Simulation summary

Al7BN8 (Cm), interstitial As, an ordered alloy
functional: DFT-r2SCAN
QTAIM charge of the As atom with the defect in the -3 charge state: -1.57 e